monoclinic Nb₂W₃Mo₆ (C2/m) was studied in r2SCAN, where its mean atomic volume equals 16 Å³/atom.

Within TPSS, hexagonal Sr₃PtIn₃Sn₂ (P6̄2m) is found to have a density of states within about 0.4 eV of the Fermi energy of 0.445 states/eV per atom.

Within r2SCAN, the (110) facet of orthorhombic CoB (cobalt monoboride) (Pnma) (7.8 Å thick) is found to have a density of states within about 0.2 eV of the Fermi energy of 0.489 states/eV per atom.

Within r2SCAN, the (100) facet of orthorhombic Pb₂CdS₃ (Imm2) (4.2 Å thick) is found to have a valence band maximum below the vacuum level of 5.3 eV.

Within PBEsol, HfMoO5 (C2/c) (remark: doubtful: it relaxed to a cell whose proportions differ from the given one's by over 8%) is found to have a compression modulus of 39 GPa.

The (100) facet of orthorhombic ordered In₀.₆Al₀.₄P₀.₈As₀.₂ (Imm2) (8.1 Å thick) was studied in PET-MAD-S 1.6 (machine-learned potential), where its surface energy equals 0.8 J m-2.

Within AM05, rhombohedral ordered ScIn₀.₅Ga₀.₅O₃ (R3̄) is found to have a compression modulus of 138 GPa.

A neutral vacancy on the Mg sublattice (next to 12 Mg) in hexagonal Mg₁₄NbBi (P6̄m2) (48-atom host supercell) was studied in r²SCAN+SOC, where its density of states within about 0.4 eV of the Fermi energy equals 0.453 states/eV per atom.